Q: What does DFT (r2SCAN) give for monoclinic Al2AgSe3I (Cm)?
A: The ρ is 4.502 g cm⁻³, the average distance from each atom to its closest neighbor is 2.443 Å, the cell length a is 13.34 Å, the lattice constant b is 3.908 Å, the length of lattice vector c is 7.528 Å and the conventional unit cell angle β is 98.87 deg.

Q: What does DFT (PBEsol) give for Ba3Sc2ZrO9 (P-3m1) (+4.5% biaxial strain in the (11-20) plane, other dimensions held)?
A: The lowest optical-branch frequency at the BZ center (negative for an imaginary mode) is 54.09 cm-1.

Q: What does PET-OMAD-S (machine-learned potential) give for tetragonal AuCaAs (I41md)?
A: The mean atomic volume is 22.5 A^3/atom.

Task: estimate the DFT (PBEsol) result for orthorhombic AuMg2Eu (Cmcm).
Answer: spin polarization near the Fermi level 52.96 %, Voigt–Reuss–Hill shear modulus 24.24 GPa, E_Hill 62.24 GPa, highest spin moment of any atom 6.795 Bohr magnetons, Hill-averaged Poisson ratio 0.284 and speed of sound (longitudinal, polycrystalline) 3.402 km s⁻¹

Q: What does hybrid DFT (HSE06) give for trigonal Pb2BaTe3 (P-3m1) (on the lattice of BaSn2Te3)?
A: The calculated bandgap energy is 1.74 eV.

Q: What does mTASK give for Rb2CdZn2O4 (C2/m)?
A: The average electron effective mass is 0.44 m0.

Task: estimate the r2SCAN+D3(BJ) result for trigonal GeInSbSe (P3m1) (remark: without LO-TO splitting).
Answer: highest optical phonon frequency at Γ 263 cm-1

Q: What does hybrid DFT (HSE06) give for rhombohedral CuV3Ti2 (R-3m)?
A: The lowest optical-branch frequency at the BZ center (negative for an imaginary mode) is 115.2 cm-1.